compound, symmetry, method, second-order elastic constant C11 [GPa], second-order elastic constant C12 [GPa], second-order elastic constant C13 [GPa], second-order elastic constant C22 [GPa], second-order elastic constant C23 [GPa], second-order elastic constant C33 [GPa]
AgAlP2S6, C2, r²SCAN+rVV10 and r²SCAN, 124, 45.3, 5.5, 125, 6.3, 35.6